Calculated properties

Compound	Symmetry	Case	Functional	ρ [g/cm^3]	Cohesion energy [eV/atom]	Electronic density of states at the Fermi level N(EF) [per eV per atom]
copper zirconium telluride (CuZr3Te6)	P-31m, trigonal	NM calculation	r²SCAN	6.55	4.36	0.348